DFT results

Ba2Cu3 (R-3m) was studied in r²SCAN+SOC, where its density of states within about 0.2 eV of the Fermi level equals 0.503 states/eV per atom.
Nb3Mo5 (Amm2, no. 38) was studied in r²SCAN+SOC, where its density of states within about 0.2 eV of the Fermi level equals 0.541 states/eV per atom.
Within r²SCAN+SOC, CoBiS (Pmn21, no. 31) (+2.25% biaxial strain in the (010) plane, other dimensions held) is found to have a density of states within about 0.2 eV of the Fermi level of 0.271 states/eV per atom, an energy relative to the unstrained cell of 13.19 meV/atom and a mean in-plane stress, positive in tension of 4.891 GPa.
Within PBEsol, TaPd2 (Immm, no. 71) (-2.25% biaxial strain in the (100) plane) is found to have a density of states within about 0.2 eV of the Fermi level of 0.569 states/eV per atom, a mean Fermi velocity of 4.933 10⁵ m/s, an energy relative to the unstrained cell of 15.81 meV/atom and a mean in-plane stress, positive in tension of -6.949 GPa.
Rh2In2Sn (P-3m1, no. 164) (+3% biaxial strain in the (0001) plane) was studied in optB86b-vdW, where its density of states within about 0.2 eV of the Fermi level equals 0.544 states/eV per atom, its energy relative to the unstrained cell equals 22.68 meV/atom and its mean in-plane stress, positive in tension equals 6.138 GPa.
Within HSE06, WMoPt2 (Pmmm) is found to have a density of states within about 0.2 eV of the Fermi level of 0.636 states/eV per atom, a mean Fermi velocity of 4.478 10⁵ m/s, a shear modulus (Hill average) of 163.2 GPa, a Young's modulus (Hill average) of 418.1 GPa, a Poisson's ratio (Hill average) of 0.281 and a longitudinal speed of sound in a polycrystal of 5.385 km/s.
AuBiAs (P3m1, no. 156) was studied in r2SCAN, where its density of states within about 0.2 eV of the Fermi level equals 0.481 states/eV per atom and its mean Fermi velocity equals 8.990 10⁵ m/s.
VNbC (R3m) was studied in PBEsol, where its density of states within about 0.2 eV of the Fermi level equals 0.843 states/eV per atom, its mean Fermi velocity equals 2.743 10⁵ m/s, its Drude plasma energy (mean over directions) equals 3.864 eV, its Drude plasma energy (in the basal plane) equals 3.748 eV, its Drude plasma energy (along c) equals 4.086 eV and its resistivity times mean free path, ρλ (mean over directions) equals 9.980 10⁻¹⁶ Ω m².
Zn5Cu4 (I4/mmm) (at 16 GPa) was studied in HSE06, where its density of states within about 0.2 eV of the Fermi level equals 0.168 states/eV per atom.
Within AM05, BaScIn2 (P4/mmm, no. 123) (on the lattice of BaYIn2) is found to have a density of states within about 0.2 eV of the Fermi level of 0.838 states/eV per atom and a mean Fermi velocity of 3.710 10⁵ m/s.
Sc3Ni2Ga (P4/mmm, no. 123) was studied in HSE06, where its density of states within about 0.2 eV of the Fermi level equals 0.445 states/eV per atom, its shear modulus (Hill average) equals 58.19 GPa, its Young's modulus (Hill average) equals 146.7 GPa, its elastic constant C11 equals 188.7 GPa, its elastic constant C12 equals 55.47 GPa and its elastic constant C13 equals 62.35 GPa.
Within HSE12s, Hf6NiSb2 (P-62m, no. 189) is found to have a density of states within about 0.2 eV of the Fermi level of 0.443 states/eV per atom.
SrPtGe3 (I4mm, no. 107) (+3.6% uniaxial strain along [001], other dimensions held) was studied in PBEsol, where its density of states within about 0.2 eV of the Fermi level equals 0.328 states/eV per atom, its energy relative to the unstrained cell equals 10.36 meV/atom and its uniaxial stress, positive in tension equals 4.454 GPa.
Hf2Ru (P-3m1, no. 164) was studied in r2SCAN, where its density of states within about 0.2 eV of the Fermi level equals 1.166 states/eV per atom.
Ti3Ir2CoAl3 (P-62m, no. 189) was studied in HISS, where its density of states within about 0.2 eV of the Fermi level equals 0.336 states/eV per atom, its spin polarisation near the Fermi level equals 34.35 % and its largest spin moment on one atom equals 1.205 μB.
SrZrCu2Zn2 (P-3m1, no. 164) (on the lattice of SrZrPt2Zn2) was studied in PBEsol, where its density of states within about 0.2 eV of the Fermi level equals 0.673 states/eV per atom, its Drude plasma energy (mean over directions) equals 4.137 eV, its Drude plasma energy (in the basal plane) equals 4.896 eV, its resistivity times mean free path, ρλ (mean over directions) equals 14.16 10⁻¹⁶ Ω m² and its resistivity times mean free path, ρλ (in the basal plane) equals 10.40 10⁻¹⁶ Ω m².